Simulation summary

- the aqueous cleavage of the Si-Si bond of SiH2(OH)-SiH3 (a cluster model of silicon) by HF2⁻ with NH4⁺, 3 further explicit waters, etchant at 1 mol/L, its parts already together, associative path: r2SCAN-D4/SMD//B3LYP-D4 (remark: this method missed its lab check; no saddle was found, so a constrained structure stands in for it) ΔG‡(TS1) relative to separated reactants (Si–F formation + 2 H transfers, 25 °C) 70.9 kJ/mol
- the aqueous oxidation of the Ga-P bond of Ga(OH)2(H2O)-PH2 (a cluster model of GaP) by Cl2, 3 further explicit waters, etchant at 1 mol/L, multistep oxidation: ωB97M-V/SMD//B3LYP-D4 (remark: this method missed its lab check; no saddle was found, so a constrained structure stands in for it; includes the metal's uptake of water; the metal may hold too few waters) first transition-state Gibbs energy relative to separated reactants for P–Cl formation and Cl–Cl dissociation at 25 °C 0.5 kJ/mol
- attack of HF in water that breaks the Si-Si bond of SiF3-Si(SiH3)2GeH3 (a model cluster for SiGe), 3 further explicit waters, etchant at 1 mol/L, associative path: ωB97M-V/SMD//B3LYP-D4 (remark: this method missed its lab check; in ωB97M-V/SMD it lies below a neighboring minimum, so is no barrier from that side) Gibbs free energy of the first transition state (Si-F bond formation and H transfer) relative to the separated reactants at 25 °C 26.2 kJ/mol
- the aqueous cleavage of the Si-H bond of SiH(OH)2-H by water, 3 further explicit waters, in pure water, associative path: PBE0-D3(BJ)/SMD//B3LYP-D4 (remark: this method missed its lab check; in ωB97M-V/SMD it lies below a neighboring minimum, so is no barrier from that side) Gibbs free energy of the first transition state (Si-O bond formation and H transfer) relative to the separated reactants at 25 °C 68.7 kJ/mol
- the aqueous cleavage of the Si-Si bond of Si(OH)-Si across the dimer of a nine-atom cage cut from Si(100) and capped with H (a cluster model of silicon) by F⁻, 3 further explicit waters, etchant at 1 mol/L, associative path: r2SCAN-D4/SMD//B3LYP-D4 (remark: this method missed its lab check) first transition-state free energy referenced to the reactants at infinite separation (silicon–fluorine bond formation, 25 °C) 34.8 kJ/mol
- Si–O bond scission in SiF3-OSiH3, a molecular model of SiO2, via acidic hydrolysis with H3O⁺ in water, no further explicit waters, etchant at 1 mol/L, associative path: PBE0-D3(BJ)/SMD//B3LYP-D4 (remark: this method missed its lab check; with so few waters the separated reactants lie too high, so the etchant seems too reactive) Gibbs free energy of the first transition state (Si-O bond formation and H transfer) relative to the separated reactants at 25 °C 110.7 kJ/mol, G(adduct intermediate) − G(separated reactants) at 25 °C 70.5 kJ/mol, free energy of the second transition state (Si–O bond breaking and hydrogen transfer) with respect to the isolated reactants at 25 °C 109.9 kJ/mol, ΔGPC relative to isolated reactants (T = 25 °C) 47.8 kJ/mol
- cleavage of the Si–O bond by aqueous HF2⁻ in the SiF3-OSiH3 cluster model of SiO2, 2 further explicit waters, etchant at 1 mol/L, associative path: PBE0-D3(BJ)/SMD//B3LYP-D4 (remark: this method missed its lab check; no saddle was found, so a constrained structure stands in for it) first transition-state free energy referenced to the reactants at infinite separation (silicon–fluorine bond formation, 25 °C) 30.4 kJ/mol
- Zn-O bond cleavage in Zn(OH)(H2O)2-OZn(OH)(H2O)2 (a cluster model for In, Ga, Zn or Sn oxides such as IGZO or ITO) by H2PO4⁻ in aqueous solution, 3 further explicit waters, etchant at 1 mol/L, a path on which the metal first binds the new group: ωB97M-V/SMD//B3LYP-D4 (remark: this method missed its lab check; includes the metal's uptake of water; the metal may hold too few waters; forms with a further bridge, which can be much lower, were left out) first transition-state free energy referenced to the reactants at infinite separation (zinc–oxygen bond formation, 25 °C) -20.8 kJ/mol, ΔG of the second intermediate vs. separated reactants (bond intact, new ligand other than H2O on the metal, 25 °C) -28.4 kJ/mol, free energy of the third transition state (Zn-O bond breaking) with respect to the isolated reactants at 25 °C -21.4 kJ/mol, ΔGPC relative to isolated reactants (T = 25 °C) -36.7 kJ/mol
- Si-N cleavage reaction in silicon nitride wet etching by aqueous HF2⁻ (model cluster SiF3-NHSiH3), 6 further explicit waters, etchant at 1 mol/L, associative path: PBE0-D3(BJ)/SMD//B3LYP-D4 (remark: this method missed its lab check; in ωB97M-V/SMD it lies below a neighboring minimum, so is no barrier from that side; the vibrations don't confirm a saddle) first transition-state free energy referenced to the reactants at infinite separation (silicon–oxygen bond formation, 25 °C) 32.7 kJ/mol
- the aqueous cleavage of the Si-H bond of Si(SiH3)3-H (a cluster model of silicon) by HF, 2 further explicit waters, etchant at 1 mol/L, associative path: ωB97M-V/C-PCM//B3LYP-D4 (remark: this method missed its lab check; in ωB97M-V/SMD it lies below a neighboring minimum, so is no barrier from that side) ΔG‡(TS1) relative to separated reactants (Si–F formation + 2 H transfers, 25 °C) 138.2 kJ/mol
- aqueous Ge–Si oxidation reaction between H2O2 and the Ge(SiH3)(OH)F–SiH3 molecular cluster model of SiGe, 3 further explicit waters, etchant at 1 mol/L, multistep oxidation: ωB97M-V/SMD//B3LYP-D4 (remark: this method missed its lab check; no saddle was found, so a constrained structure stands in for it) ΔG‡(TS1) relative to separated reactants (Si–O formation + 2 H transfers, 25 °C) 73.9 kJ/mol
- aqueous Si(OSiH3)F2-OSiH3 + F⁻ reaction (Si–O cleavage, SiO2 cluster model), 6 further explicit waters, etchant at 1 mol/L, associative path: ωB97M-V/C-PCM//B3LYP-D4 (remark: this method missed its lab check; in ωB97M-V/SMD it lies below a neighboring minimum, so is no barrier from that side) first transition-state free energy referenced to the reactants at infinite separation (silicon–fluorine bond formation, 25 °C) 18.0 kJ/mol
- wet-etch reaction in which aqueous HF2⁻ breaks the Ge-Ge bond of germanium modeled as a Ge(GeH3)(OH)F-GeH3 cluster, 3 further explicit waters, etchant at 1 mol/L, associative path: ωB97M-V/C-PCM//B3LYP-D4 (remark: this method missed its lab check; the vibrations don't confirm a saddle) ΔG‡(TS1) relative to separated reactants (Ge–F formation + 2 H transfers, 25 °C) 30.0 kJ/mol
- aqueous cleavage of the Si-Si bond of Si(OSiH3)2(SiH3)-SiH3 (a cluster model of silicon under its native oxide) by F⁻, 3 further explicit waters, etchant at 1 mol/L, associative path: ωB97M-V/C-PCM//B3LYP-D4 (remark: this method missed its lab check; no saddle was found, so a constrained structure stands in for it; in ωB97M-V/SMD it lies below a neighboring minimum, so is no barrier from that side) first transition-state free energy referenced to the reactants at infinite separation (silicon–fluorine bond formation, 25 °C) 20.1 kJ/mol
- attack of HF in water that breaks the Si-Si bond of SiF3-Si(SiH3)(GeH3)2 (a model cluster for SiGe), 3 further explicit waters, etchant at 1 mol/L, associative path: ωB97M-V/C-PCM//B3LYP-D4 (remark: this method missed its lab check; in ωB97M-V/SMD it lies below a neighboring minimum, so is no barrier from that side) Gibbs free energy of the first transition state (Si-F bond formation and H transfer) relative to the separated reactants at 25 °C 39.7 kJ/mol
- aqueous cleavage of the Ge-Ge bond of Ge(OGeH3)(GeH3)2-GeH3 (a cluster model of germanium under its native oxide) by F⁻, 3 further explicit waters, etchant at 1 mol/L, direct path with no adduct: ωB97M-V/SMD//B3LYP-D4 (remark: this method missed its lab check; no saddle was found, so a constrained structure stands in for it) ΔG(TS1) vs. separated reactants (Ge-F forms, Ge-Ge breaks, 25 °C) 112.9 kJ/mol